First-principles data

crystal & symmetry & system & method & remark & result & observed \\
\hline
orthorhombic FeCoPdNi & Pmmm & -1.5% biaxial strain in the (100) plane & PBE & - & density of states within about 0.2 eV of the Fermi energy 0.712 states/eV per atom; spin polarization near the Fermi level -57.49 %; largest local magnetic moment (spin contribution) 2.840 Bohr magnetons & - \\
orthorhombic ScTaNb$_2$Mn$_2$ & Imm2 & -3% biaxial strain in the (001) plane & RPBE & - & density of states within about 0.2 eV of the Fermi energy 0.678 states/eV per atom & - \\
tetragonal Mo$_5$RuAl$_2$ & P$\bar{4}$m2 & -0.8% biaxial strain in the (110) plane & PBE & doubtful & density of states within about 0.2 eV of the Fermi energy 0.583 states/eV per atom & - \\
trigonal SnPtSSe$_3$ & P3m1 & - & r²SCAN & - & density of states within about 0.2 eV of the Fermi energy 0.083 states/eV per atom & - \\
ZrNbN2 & P-6m2 & on the lattice of TiNbN2 & r²SCAN & - & density of states within about 0.2 eV of the Fermi energy 0.337 states/eV per atom; average Fermi velocity 4.800 10⁵ m/s & - \\
rhombohedral Ag$_4$AsF & R$\bar{3}$m & at 10 GPa & PBE+D3(BJ) & - & density of states within about 0.2 eV of the Fermi energy 0.164 states/eV per atom & - \\
antiperovskite MgCNi$_3$ & - & - & PBEsol & - & density of states within about 0.2 eV of the Fermi energy 0.880 states/eV per atom & - \\
corundum-type Ti$_2$O$_3$ & - & +2% biaxial strain in the (10-10) plane, other dimensions held & GFN1-xTB (tight binding) & - & density of states within about 0.2 eV of the Fermi energy 1.960 states/eV per atom; strain energy per atom 8.660 meV/atom; ⟨σ$_∥$⟩ (tension positive) 5.686 GPa & - \\
orthorhombic Ti$_2$SiGe & Pmmm & at 15 GPa & r²SCAN & - & density of states within about 0.2 eV of the Fermi energy 0.489 states/eV per atom & - \\
rock-salt VN & Fm-3m & - & PBEsol & - & density of states within about 0.2 eV of the Fermi energy 0.824 states/eV per atom; average Fermi velocity 4.503 10⁵ m/s; shear modulus (VRH average) 172.8 GPa; Hill Young's modulus E$_H$ 444.1 GPa; C12 170.5 GPa; C44 130.2 GPa & shear modulus = 159 GPa (isotropic average), Young's modulus = 380 GPa (cubic, 298 K); VN (cubic, Fm-3m): C12 = 142 GPa (epitaxial single-crystal film on MgO(001), 2.6 um thick, SAW velocity directional variation), C44 = 138 GPa (epitaxial single-crystal film on MgO(001), 1.2 um thick, SAW velocity directional variation) \\
orthorhombic NbWCN & Pmm2 & -1.5% biaxial strain in the (010) plane & rev-vdW-DF2 & - & density of states within about 0.2 eV of the Fermi energy 0.117 states/eV per atom; strain energy per atom 12.36 meV/atom; ⟨σ$_∥$⟩ (tension positive) -12.49 GPa & - \\
monoclinic RhCuAl$_2$ & P2/m & - & PBEsol & - & density of states within about 0.2 eV of the Fermi energy 0.337 states/eV per atom; average Fermi velocity 6.943 10⁵ m/s & - \\
hcp Cu & - & - & r²SCAN & - & density of states within about 0.2 eV of the Fermi energy 0.311 states/eV per atom; average Fermi velocity 10.01 10⁵ m/s; total energy with respect to the face-centered cubic phase 8.73 meV/atom & - \\
TaSe$_2$ & - & atomically thin sheet, -0.75% uniaxial strain along a shortest lattice vector & PBEsol & - & density of states within about 0.2 eV of the Fermi energy 0.790 states/eV per atom; strain energy per atom 0.579 meV/atom; uniaxial stress (tension positive) -0.713 N/m & - \\
Si2SeCTe5 & P3m1 & - & rev-vdW-DF2 & - & density of states within about 0.2 eV of the Fermi energy 0.128 states/eV per atom & - \\
hexagonal Co$_2$Ge & - & at 6 GPa & PBE & - & density of states within about 0.2 eV of the Fermi energy 1.060 states/eV per atom & - \\
cubic TiCo & Pm$\bar{3}$m & +1.5% biaxial strain in the (001) plane & PBEsol & - & density of states within about 0.2 eV of the Fermi energy 1.161 states/eV per atom; average Fermi velocity 3.116 10⁵ m/s; spin polarization near the Fermi level 10.14 %; largest local magnetic moment (spin contribution) 0.700 Bohr magnetons; strain energy per atom 3.780 meV/atom; ⟨σ$_∥$⟩ (tension positive) 3.290 GPa & - \\
hexagonal In$_2$NP & P$\bar{6}$m2 & - & r2SCAN+rVV10 & doubtful & density of states within about 0.2 eV of the Fermi energy 0.121 states/eV per atom & - \\
cubic MnPb & P2$_1$3 & - & r2SCAN+rVV10 & not the ground state & density of states within about 0.2 eV of the Fermi energy 0.516 states/eV per atom; spin polarization near the Fermi level -38.00 %; largest local magnetic moment (spin contribution) 4.010 Bohr magnetons & - \\
cubic PtAu & Pm$\bar{3}$m & - & RPBE & - & density of states within about 0.2 eV of the Fermi energy 0.774 states/eV per atom; average Fermi velocity 4.409 10⁵ m/s; shear modulus (VRH average) 36.36 GPa; Hill Young's modulus E$_H$ 102.1 GPa; relative energy E$_{rel}$ vs. the CuPt-type polymorph 81.34 meV/atom; polycrystalline Poisson's ratio ν (Hill average) 0.404 & - \\
Ti2CuAl & Pmmm & +1.5% shear strain between [001] and [100] & PBEsol & - & density of states within about 0.2 eV of the Fermi energy 0.962 states/eV per atom; strain energy per atom 0.462 meV/atom; shear stress τ 0.657 GPa & - \\
rock-salt YS & Fm-3m & on the lattice of ErS & PBEsol & - & density of states within about 0.2 eV of the Fermi energy 0.472 states/eV per atom; average Fermi velocity 8.466 10⁵ m/s & - \\
tetragonal TaSbS$_5$ & I4mm & - & AM05 & - & density of states within about 0.2 eV of the Fermi energy 0.447 states/eV per atom & - \\
rhombohedral LaY & R$\bar{3}$m & at 4 GPa & LDA & - & density of states within about 0.2 eV of the Fermi energy 1.032 states/eV per atom; enthalpy relative to the P$\bar{6}$m2 phase -62.38 meV/atom & - \\